Calculated properties

According to r2SCAN+rVV10, the reaction Ga-O-H* + TiCl4 → Ga-O-TiCl3* + HCl (next cycle's ligand exchange; following O-H* + GaMe3 → O-GaMe2* + CH4 and then O-GaMe2* + H2O → O-GaMe(OH)* + CH4 and then O-GaMe(OH)* + H2O → O-Ga(OH)2* + CH4; the grafted Ga is bonded to one O and one OH of the surface) on α-cristobalite SiO2(101) with a single-silanol density of 4.9 nm⁻² (A_cell = 1.63 nm²) (remark: this method missed its lab check on barriers; the starting surface has a lower form) has an activation barrier (from the adsorbed state) of 0.76 eV, a transition-state energy (relative to the separated reactants) of -0.40 eV, a reverse barrier (from the adsorbed products) of 0.32 eV and an overall barrier (largest rise from any state to a later one, desorption included) of 0.76 eV.

According to r2SCAN meta-GGA, a vanadium-on-yttrium substitution in YAl3N4 (space group Cm) (alloy with an ordered atomic arrangement) has a unpaired electrons (charge +2) of 0.0, a unpaired electrons (charge +1) of 1, a unpaired electrons (charge 0) of 2, a local moment on the V atom (charge +1, in its PAW sphere) of 0.97 μB and a local moment on the V atom (charge 0, in its PAW sphere) of 1.75 μB.

According to r2SCAN+rVV10//rev-vdW-DF2, the dissociation of adsorbed HCOOH into adsorbed CHOH and O on Rh(211) with 1.7 preadsorbed Cp ligands per nm² (slab cell with a surface area of 1.78 nm²) (remark: the same calculation in rev-vdW-DF2 missed its lab check on clean surfaces' barriers; the barrier may be too high, as the path starts above the reactants' lowest state; the search may have missed a lower arrangement of the layer; the slab's lower magnetic state isn't used) has an activation barrier from the adsorbed reactant of 1.07 eV and a reverse activation barrier from the separately adsorbed products of 1.36 eV.

According to ωB97M-V//ωB97X-D3(BJ), the product complex of the gas-phase protolysis Ru(CH2CHCH2)2(cod) + CH3OH → Ru(CH2CHCH2)(CH3O)(cod) + CH3CHCH2 (singlet; cod: 1,5-cyclooctadiene) (remark: not checked against measurements) has an enthalpy at 298 K relative to the separated reactants of 29.8 kJ/mol.

At the HSE06 hybrid DFT level, a vacancy of O next to interstitial H in HfZrO4 (space group Pc) (on the O site with 2 Hf + 1 Zr neighbours at a mean 2.11 Å, net spin 0 μB at charge +3 and 1 μB at charge +2) (remark: one charge is never the lowest (negative U); the pair isn't bound at some charges; the host also self-traps holes; such values missed their lab check) shows an emission width at 0 K (hole capture at charge +2) of 0.50 eV.

According to r2SCAN+rVV10, β-Si3N4(0001) with 6.0 OH and 6.0 NH per nm², after adsorbing 0.7 HCl per nm² (1.50 nm² slab cell) (remark: the starting surface has a lower form) has a shift of the vacuum level from the unmodified surface (against the potential deep in the slab) of 0.43 eV.

At the r2SCAN on HSE06 geometries level, vanadium in an interstitial position next to a gold substitutional in diamond cubic Si (charge +2, spin 1, about C2v symmetry, nucleus: Si with 4 Si at 2.35 to 2.41 Å and 1 V at 2.75 Å, 2.75 Å from the atom with the most spin) shows a net spin on the atom (in its Voronoi cell) of 0.074 electrons.

At the r2SCAN+rVV10 level, the reaction La-O + NH3 → La-NH2 + H-O of one molecule with one La-O bond in amorphous La2O3 (at one 2.55 Å bond picked for a low transition state, with the attacked La bonded to 6 O, and the leaving O to 4 La at angles of 89°, 94° and 122° to the bond, at the transition state) (remark: a learned potential made the glass; other bonds change too; the attacked bond doesn't fully break) shows an imaginary wavenumber with the rest of the glass held still of 804 cm-1, a distance from the attacked La to the leaving O of 2.46 Å, a distance from the attacked La to the molecule's N of 3.08 Å, a distance from the molecule's N to the transferred H of 1.24 Å and a distance from the leaving O to the transferred H of 1.30 Å.

At the RPBE at r2SCAN's lattice level, the Se_As–C_As center in ZB GaAs (charge 0, Cs symmetry, local vibrational mode: the highest of 3, mainly a stretch of Ga-C) shows a harmonic wavenumber (64-site cell, one k-point) of 575 cm-1.

At the PBE0-D3(BJ) on r2SCAN+rVV10 geometries level, one N2 molecule in amorphous LaAlO3 (at one cell's bottleneck, centred 1.44 Å from the nearest atom of the undisturbed glass, closest contact N to O 2.56 Å) (remark: not checked against measurements; a learned potential made the glass; bonds of the glass change; what the saddle joins is unconfirmed; the barrier is only a lower bound for its path; a lower path may be missing; counted from a lower form of the glass; the top is approximate, as no saddle converged) shows a barrier to diffusion (highest point of the easiest path through the glass, relative to the lowest site) of 2.42 eV.

According to r2SCAN molecular dynamics, the indium recoil atom in InP (space group F-43m) (one 15.7 eV recoil event along [0.27 -0.77 1] in a 144-atom cell at 0 K, 4-fold coordinated by P, launched 48° from the vector to a bonded neighbour, initial line of flight passing 1.0 Å from the In atom 4.0 Å ahead) has a kinetic energy of the struck atom (at 73.48 fs) of 3.20 eV, a kinetic energy of the struck atom (at 113.64 fs) of 1.18 eV, a kinetic energy of the struck atom (at 169.66 fs) of 0.49 eV, a kinetic energy of the struck atom (at 247.92 fs) of 0.12 eV, a kinetic energy of the struck atom (at 373.36 fs) of 0.23 eV and a kinetic energy of the struck atom (at 561.2 fs) of 0.35 eV.

At the CCSD(T)//ωB97X-D3(BJ) level, the homogeneous gas-phase protolytic reaction between RhH(CO)4 and HBr producing RhBr(CO)4 and H2 (remark: the same calculation in ωB97M-V missed its lab check on transition metals' reaction enthalpies) shows a reaction enthalpy at 298 K of -16.8 kJ/mol.

At the PBE0-D3(BJ)/SMD//B3LYP-D4 level, Ga–N bond cleavage in Ga(OH)2(H2O)-NHGa(OH)2(H2O) (GaN cluster model) by acetic acid in aqueous solution (3 extra explicit H2O, [etchant] = 1 M, incoming ligand coordinates to the metal first) (remark: this method missed its lab check; the change with temperature is unreliable; the metal has fewer neighbors than in many solids, so may react far more easily than its film; the metal may hold too few waters; ωB97M-V's barriers on metals are below measured ones; forms with a further bridge, which can be much lower, were left out) shows a log10 of the Eyring rate per bond in s⁻¹ (80 °C, 1 mol/L of etchant) of 4.9.

At the HSE06 hybrid DFT level, Ga substituting for As near the interface of Al2O3 with the cation-terminated In0.5Ga0.5As(001) surface (7.9 Å into the In0.5Ga0.5As from interface 2, the lower cation-terminated (001) face of In0.5Ga0.5As against Al2O3, at a site bonded to 2 Ga + 2 In, Fermi level at the VBM of In0.5Ga0.5As, against α-Ga and grey As) (remark: one site in one model; a hybrid's energy for a metal is a doubtful reference; not checked against measurements) shows a formation energy (charge +1) of 2.35 eV, a formation energy (charge 0) of 2.30 eV, a formation energy (charge -1) of 2.71 eV and a formation energy (charge -2) of 3.48 eV.

According to HSE06 on r2SCAN+rVV10 geometries, P21/c ZrO2 with 12.5% of the cations replaced by Ti (film constrained in plane to the (111) net of the polar phase, biaxially strained by -2%, own lowest-energy orientation, alloy modeled by one Zr28Ti4O64 SQS) (remark: not checked against measurements; the monoclinic phase is strongly distorted) has a computed band gap (counting any defect levels) of 4.89 eV.

According to r2SCAN meta-GGA, P on a Si site at the Si-terminated CoSi2(111)/N-terminated wurtzite AlN(000-1) coincidence interface (Γ = 1/1.10 atoms/nm², 9:13 interface supercell, twisted by 13.9°, AlN lattice strained 0.7% and 0.7%) (remark: not checked against measurements; an idealized interface, with no sites tried inside the AlN) has a segregation energy from a substitutional site in bulk CoSi2 (negative if bound) (most stable site) of -0.18 eV.

According to HSE06 on r2SCAN geometries, an O atom (bonded to 2 In and 1 Ga; 2.81 Å from the defect) at an O vacancy (charge 0; the missing O was bonded to 2 In and 2 Ga; nearest metals In at 1.8 Å, Ga at 2.1 Å, Ga at 2.1 Å, In at 2.6 Å and Ga at 3.3 Å) in amorphous In-Ga oxide (In:Ga = 1:2) (remark: such values missed their lab check; a learned potential made the glass) has a quadrupole coupling C_Q of ¹⁷O of 4.60 MHz.

According to harmonic transition-state theory on rev-vdW-DF2, the reaction Si2H6* → 2 SiH3* on Si-terminated tetragonal MoSi2(112) precovered with 3.6 (Cp) per nm² (slab cell with a surface area of 1.65 nm²) (remark: this method missed its lab check on clean surfaces' barriers; the layer rearranges into a higher form than its reference, and a lower one may exist; the barrier may be too high, as the path starts above the reactants' lowest state; the search may have missed a lower arrangement of the layer) has a log10 of the backward rate constant in s⁻¹ (300 °C, per site at unit coverages) of -2.2.

At the PBEsol on HSE06 geometries level, Nb_Al in α-Al2O3 (charge 0, spin 1, about C3 symmetry, nucleus: Al with 6 O at 1.82 to 1.99 Å, 3.24 Å from the atom with the most spin, mean of 3 alike) (remark: the isotropic part lacks core polarization) shows an isotropic ²⁷Al hyperfine coupling a of 10.2 MHz and an axial ²⁷Al hyperfine coupling b (A∥ = a + 2b) of 0.68 MHz.

At the PBEsol + harmonic transition-state theory on rescaled r2SCAN geometries and vibrations level, F migration by the interstitial mechanism in W2C (space group P-31m) (in the slowest direction, along [001]) (remark: not checked against measurements; most of the impurity would be trapped at vacancies, so a measured diffusivity would be lower; reaching this path from the most stable site may cost more) shows a log10 of the diffusivity in m²/s (100 °C) of -38.5, a log10 of the diffusivity in m²/s (400 °C) of -24.4, a log10 of the diffusivity in m²/s (800 °C) of -17.9, an activation energy of diffusion (Arrhenius slope at 400 °C) of 2.35 eV and a log10 of the diffusion prefactor D0 in m²/s (400 °C) of -6.9.

At the HSE06 hybrid DFT level, the Ti_Mg–Na_Mg center in rocksalt MgO (charge 0, spin 1/2, about Cs symmetry, nucleus: O with 1 Ti at 2.07 Å and 5 Mg at 2.12 to 2.18 Å, 2.07 Å from the atom with the most spin) shows an isotropic ¹⁷O hyperfine coupling a of 1.65 MHz, an axial ¹⁷O hyperfine coupling b (A∥ = a + 2b) of 0.37 MHz, a quadrupole coupling eQVzz/h of ¹⁷O of -0.43 MHz, a field-gradient asymmetry η of 0.65, a net spin on the atom (in its Voronoi cell) of -0.001 electrons and a net p spin on the atom (in its PAW sphere) of -0.006 electrons.

According to DFT-LDA, perovskite SrHfO3 with 2 K on the Sr site and 1 O vacancy in 8 formula units (lowest-energy configuration found, zero stress, space group Pm, pseudocubic axes a ≤ b ≤ c, single-domain response at 0 K and constant strain) (remark: not checked against measurements) has a permittivity between fields of ±1 MV/cm (along a) of 27.6, a polarization induced by 1 MV/cm (along a, in the stiffer sense) of 2.32 μC/cm², an energy density stored at 1 MV/cm (along a, in the stiffer sense) of 1.16 J/cm³, a polarization induced by 1 MV/cm (along a, in the softer sense) of 2.38 μC/cm² and an energy density stored at 1 MV/cm (along a, in the softer sense) of 1.20 J/cm³.

At the HSE06 on r2SCAN geometries level, a Ga atom (bonded to 4 O; 3.13 Å from the defect) at interstitial H (charge -1; as H on metal; nearest metals Ga at 1.7 Å, Zn at 1.9 Å, Zn at 2.6 Å, Ga at 3.1 Å and Ga at 3.3 Å) in amorphous 1:4:1 indium-gallium-zinc oxide (remark: such values missed their lab check; a learned potential made the glass; usually not the lowest form at this charge) shows a quadrupole coupling C_Q of ⁷¹Ga of -15.7 MHz.

According to r2SCAN meta-GGA, Ir interstitial in a-AlN (mean of per-cell minimum-energy sites) (remark: not checked against measurements; a learned potential made the glass; charge or spin leaves the guest in some cells; inside a band) has a transition level above valence band (+3/+2) of -0.16 eV.